Simulation summary

Calculations on HfMgN2 (space group R-3m) (bands: hse06, direction: fastest, kelvin: 300, field: 300, length: 50) with ensemble Monte Carlo (on r²SCAN's valleys corrected by HSE06) yield an average electron transit velocity for the first 50 nm traveled in a 300 kV/cm field of 1.76 10⁷ cm/s and a μe along the field (Monte Carlo) of 320 cm²/(V s).